Q: What does transition-state theory on rev-vdW-DF2//r²SCAN+rVV10 give for tricarbonyl(trimethylenemethane)ruthenium adsorbed on a full inhibitor layer of diethyl disulfide (bound by Et2S2 → 2 C2H5S*; 2.8 per nm²) on clean TiN(100) surface (in-plane cell area 1.78 nm², pressure of the gas 10 Pa) (remark: not checked against measurements; its electronic state is in doubt; with estimated vibrations)?
A: The log10 of the fractional coverage of physisorbed or chemisorbed intact molecules in equilibrium with the gas at 250 °C, not counting reactions is -10.6.

Task: estimate the transition-state theory on rev-vdW-DF2//r²SCAN+rVV10 result for HfCl4 adsorbed on a full inhibitor layer of aniline (bound by aniline → C6H6N* + H*; 1.7 per nm²) on bare amorphous HfO2 (1.19 nm² cell, gas at 10 Pa) (remark: not checked against measurements; one patch of a glass that a learned potential made; with estimated vibrations).
Answer: log10 of the fractional coverage of physisorbed or chemisorbed intact molecules in equilibrium with the gas at 250 °C, not counting reactions 0.0

Task: estimate the transition-state theory on optB88-vdW//r²SCAN+rVV10 result for tetraisopropoxohafnium adsorbed on a full inhibitor layer of aniline (bound by aniline → C6H6N* + ½ H2; 2.7 per nm²) on clean (110) surface of tungsten (in-plane cell area 1.48 nm², pressure of the gas 10 Pa) (remark: not checked against measurements; with estimated vibrations).
Answer: log10 of the fractional coverage of physisorbed or chemisorbed intact molecules in equilibrium with the gas at 250 °C, not counting reactions -1.3

Task: estimate the transition-state theory on ωB97M-V//r²SCAN+rVV10 result for tricarbonyl(trimethylenemethane)ruthenium adsorbed on a full inhibitor layer of (tert-butyl)(dimethylamino)dimethylsilane (bound by SiMe2(tBu)(NMe2) + H* → SiC6H15* + C2H7N; 0.7 per nm²) on methylated a-SiO₂ slab modeling SiOCH, bearing 2.8 Si-CH₃ groups and 1.4 OH groups per nm² (in-plane cell area 1.45 nm², pressure of the gas 10 Pa) (remark: not checked against measurements; one patch of a glass that a learned potential made; the slab may have a lower form; with estimated vibrations).
Answer: log10 of the fractional coverage of physisorbed or chemisorbed intact molecules in equilibrium with the gas at 250 °C, not counting reactions -8.4